We ran r2SCAN meta-GGA on Ar solute at the Σ17 (530)[001] symmetrical tilt GB in bcc Mo (1 solute atom per 0.87 nm²) (remark: only its sign was checked against measurements) and found that its Rice-Wang change in the work of separation per solute atom (negative if embrittling) (solute left where the cleavage finds it) is -4.93 eV and its change in the work of separation per area (solute left where the cleavage finds it) is -0.91 J/m².